Within r2SCAN+rVV10, the reaction MoOCl4 → MoOCl3* + Cl* at a full inhibitor layer of aniline (bound by aniline → C6H6N* + ½ H2; 2.6 per nm²) on bare Mo(110) (1.54 nm² cell) (remark: the inhibitors move aside, over an unknown barrier) is found to have a shorter reacting Mo-Cl distance at the transition state of 2.53 Å, a longer forming-or-breaking Mo-Cl distance at the TS of 2.78 Å and a distance between the two reacting molybdenum atoms at the transition state of 2.91 Å.
Within r2SCAN+rVV10, the reaction MoCl5 → MoCl4* + Cl* at a full inhibitor layer of benzaldehyde (bound by benzaldehyde → C7H5O* + ½ H2; 2.0 per nm²) on W(110) (clean surface) (cell footprint 1.48 nm²) (remark: an unconfirmed saddle; other bonds change too; the inhibitors move aside, over an unknown barrier) is found to have a transition-state Mo–Cl distance (reacting atoms) of 2.77 Å, a transition-state Mo–W distance (reacting atoms) of 2.71 Å and a transition-state Cl–W distance (reacting atoms) of 2.48 Å.